According to DFT-PBEsol, Cu$_{3}$NbSe$_{3}$Te (space group No. 160) has a mean electron mass of 1.01 electron masses.
According to rMS-RPBEl, Bi2SO5 (space group P1) (at 7.5 GPa) has a mean electron mass of 0.56 electron masses.
At the DFT (r2SCAN) level, BiPSe3 (space group P21/m) (remark: doubtful) shows a mean electron mass of 0.17 electron masses.
According to DFT (r2SCAN), PbTi2SnO6 (space group Amm2) (-1.5% uniaxial strain along [100]) (remark: doubtful) has a mean electron mass of 1.30 electron masses.
At the rVV10 level, C6H18BGaO (space group P21/c) (at 2 GPa) shows a mean electron mass of 0.91 electron masses.
At the r2SCAN+D3(BJ) level, Hf2ZrSnS8 (space group P1) (at 0.5 GPa) (remark: doubtful) shows a mean electron mass of 0.53 electron masses.
According to r2SCAN+D3(BJ), C5H5Cl3Zr (space group P21/m) (at 1.5 GPa) has a mean electron mass of 1.77 electron masses.
At the hybrid DFT (HSE06) level, MgY$_{2}$O$_{4}$ (space group No. 64) (remark: doubtful: the result may have an error that comes from the set-up or the analysis) shows a mean electron mass of 0.66 electron masses.